Calculated properties

Ru6Al5Ge in Cmmm by r2SCAN -> DOS within ~0.4 eV of EF 0.631 states/eV per atom
K₂HfPoO₆ in Fm3̄m, cubic by AM05 -> K0 117 GPa
MgTiZn in P4/nmm, tetragonal by HSE06 -> DOS within ~0.2 eV of EF 0.491 states/eV per atom
Li₂MgSn in F4̄3m, cubic by r2SCAN -> enthalpy of formation -0.39 eV atom⁻¹
Mn3Co3Ni2 in Immm, +1% biaxial strain in the (100) plane by PBEsol -> net magnetic moment μ 1.59 μB per atom
VMn₂Ge in P4/mmm, tetragonal, +2.4% biaxial strain parallel to (100), zero out-of-plane strain by LDA+SOC -> net magnetic moment μ 0.22 μB per atom
FeIn₂ in Fddd, orthorhombic, same cell size and shape as OsIn₂ by PBEsol -> net magnetic moment μ 0.60 μB per atom
Ca2MgS3 in P-3m1 by r2SCAN -> conduction-band effective mass 0.46 mₑ